[MACE-MPA-0 (machine-learned potential)] In2Ga3Al2P7 in R3m, +1.5% uniaxial strain along [1-100]: E_strained − E_unstrained = 1.614 meV atom⁻¹, σ_uniaxial (tensile > 0) = 1.542 GPa
[r2SCAN] PdSnTeSe3 in P21, +2% uniaxial strain along [010], other dimensions held: E_strained − E_unstrained = 2.605 meV atom⁻¹, σ_uniaxial (tensile > 0) = 1.543 GPa
[r2SCAN] CaSnO3 in R-3, -1.5% biaxial strain in the (0001) plane: E_strained − E_unstrained = 6.218 meV atom⁻¹, mean in-plane stress (negative in compression) = -4.731 GPa
[PET-OMat-S (machine-learned potential)] Ruddlesden-Popper TiSr2O4 in I4/mmm, uniaxial strain ε = +4.5% along [110]: E_strained − E_unstrained = 15.15 meV atom⁻¹, σ_uniaxial (tensile > 0) = 7.590 GPa